DFT results

r2SCAN+SOC predicts that a neutral C monovacancy (next to 6 Ti) in ZrTi2C3 [P-3m1] (vs. pure elements, 24 atoms/cell) (remark: doubtful: it includes the strain energy of another functional's geometry) has a formation energy of 1.22 eV.
PBE+D3 predicts that a neutral In monovacancy (site 1 of 2) in InAl2N3 [Cm] (vs. pure elements, 36 atoms/cell) (remark: doubtful: it includes the strain energy of another functional's geometry) has a formation energy of 6.38 eV.
DFT (PBE) predicts that a neutral Si vacancy in SnPb2SiGe4 [Amm2] (32-atom cell, from the pure elements) has a formation energy of 1.25 eV.
DFT (PBEsol) gives a neutral Ti monovacancy in TiNbCN [P-1] (vs. pure elements, 32 atoms/cell) a formation energy of 4.74 eV.
optB86b-vdW predicts that a neutral Ga monovacancy in CuPt-ordered In0.5Ga0.5As [R3m] (vs. pure elements, 28 atoms/cell) (remark: doubtful: it includes the strain energy of another functional's geometry) has a formation energy of 2.77 eV.
MACE-MPA-0 (machine-learned potential) predicts that a neutral Mg monovacancy in MgO [I4/mmm] (-1.2% biaxial (001) strain, 32-atom supercell, Mg-rich conditions) has a formation energy of 6.95 eV.
DFT (PBE) gives a neutral Y vacancy in YSc2N3 [P-3m1] (24-atom cell, from the pure elements) (remark: doubtful: it includes the strain energy of another functional's geometry) a formation energy of 8.04 eV.
AM05 gives a neutral H interstitial in Co4GeSi3 [R3] (32-atom cell, from the pure elements) (remark: doubtful: it includes the strain energy of another functional's geometry) a formation energy of 0.62 eV.
DFT-LDA predicts that a neutral N antisite on the Si site in ordered Ge1.5Si1.5N4 [P-6] (vs. pure elements, 28 atoms/cell) (remark: doubtful: it includes the strain energy of another functional's geometry) has a formation energy of 9.73 eV.
PET-OMat-S (machine-learned potential) gives neutral B at an interstitial site in gray antimony (Sb) (vs. pure elements, 32 atoms/cell) a formation energy of 2.81 eV.
PET-OMAD-S (machine-learned potential) gives a neutral Bi antisite on the Pt site in maslovite (PtBiTe) (vs. pure elements, 24 atoms/cell) a formation energy of 2.18 eV.
rev-vdW-DF2 predicts that neutral C at an interstitial site in RuB2 [Pmmn] (B-rich limit, 24-atom supercell) (remark: doubtful: it includes the strain energy of another functional's geometry) has a formation energy of 5.32 eV.
r2SCAN meta-GGA gives a neutral As monovacancy (site 6 of 6) in ordered Ga0.875Al0.125As [Pm] (vs. pure elements, 32 atoms/cell) a formation energy of 3.79 eV.
r2SCAN+D3(BJ)-ATM predicts that a neutral Se-on-Mo antisite in TaMoS2Se2 [P-6m2] (24-atom cell, from the pure elements) has a formation energy of 5.21 eV.
DFT (PBE) gives a neutral Ga monovacancy (site 1 of 2) in ordered In0.5GaAl0.5O3 [R3] (vs. pure elements, 40 atoms/cell) (remark: doubtful: it includes the strain energy of another functional's geometry) a formation energy of 8.52 eV.
r2SCAN meta-GGA predicts that a neutral Ga monovacancy (site 2 of 4) in InGa4AlP6 [P3m1] (vs. pure elements, 36 atoms/cell) has a formation energy of 4.75 eV.
PET-OMAD-S (machine-learned potential) predicts that a neutral Te monovacancy in Cd3SeTe2 [C2] (vs. pure elements, 24 atoms/cell) has a formation energy of 2.13 eV.
rev-vdW-DF2 gives a neutral Si monovacancy (site 1 of 5) in CSi5 [P3m1] (Si-rich limit, 24-atom supercell) a formation energy of 2.40 eV.
DFT (PBE) gives a neutral Al antisite on the In site in ordered Al0.5In0.5N [R-3m] (vs. pure elements, 28 atoms/cell) (remark: doubtful: it includes the strain energy of another functional's geometry) a formation energy of -2.92 eV.
DFT (PBEsol) predicts that neutral Li at an interstitial site in SnO2 [I4/m] (O-rich limit, 36-atom supercell) has a formation energy of -2.20 eV.
DFT (PBE) predicts that a neutral Tl monovacancy in NaCl-type TlBr (Br-rich limit, 32-atom supercell) (remark: doubtful) has a formation energy of 0.06 eV.
MACE-MPA-0+D3(BJ) (machine-learned potential) gives a neutral Al monovacancy (site 1 of 3) in ordered In0.4Al0.6As0.4Sb0.6 [Cm] (vs. pure elements, 30 atoms/cell) a formation energy of 1.74 eV.
MACE-MPA-0+D3(BJ) (machine-learned potential) predicts that a neutral Bi vacancy (site 3 of 6) in Bi3Te2Se [P3m1] (36-atom cell, from the pure elements) has a formation energy of 1.42 eV.
DFT (PBE) gives a neutral W antisite on the Re site in WReO6 [P4/mmm] (vs. pure elements, 32 atoms/cell) (remark: doubtful) a formation energy of -2.23 eV.
DFT (PBEsol) gives a neutral Ta monovacancy in TaIrCo2 [P4/mmm] (vs. pure elements, 32 atoms/cell) a formation energy of 4.82 eV.
r2SCAN meta-GGA gives a neutral O monovacancy (next to 1 Sc, 1 Ta and 1 Y) in YScTa2O8 [P2] (vs. pure elements, 24 atoms/cell) a formation energy of 7.17 eV.
DFT (PBE) gives a neutral Se antisite on the Hg site in cinnabar-type HgSe (Se-rich limit, 24-atom supercell) (remark: doubtful: it includes the strain energy of another functional's geometry) a formation energy of 0.84 eV.
DFT (PBE) predicts that a neutral Pb monovacancy (3-fold site) in Pb3SnTi2O9 [P1] (vs. pure elements, 45 atoms/cell) (remark: doubtful: it includes the strain energy of another functional's geometry) has a formation energy of 3.92 eV.
PET-MAD-S 1.6 (machine-learned potential) predicts that a neutral Si antisite on the Ti site in Ti2CoNiSi8 [Cmmm] (vs. pure elements, 24 atoms/cell) has a formation energy of 3.58 eV.
DFT (PBEsol) predicts that a neutral P monovacancy (next to 3 Al and 1 In) in InAl2P2As [P3m1] (vs. pure elements, 24 atoms/cell) has a formation energy of 3.40 eV.
vdW-DF-cx predicts that a neutral O vacancy in RuO2 [P42/mnm] (24-atom cell, Ru-rich) (remark: doubtful: it includes the strain energy of another functional's geometry) has a formation energy of 2.30 eV.
r2SCAN meta-GGA predicts that a neutral S monovacancy (next to 3 Nb) in MoNbS4 [P-6m2] (vs. pure elements, 24 atoms/cell) (remark: doubtful: it includes the strain energy of another functional's geometry) has a formation energy of 2.35 eV.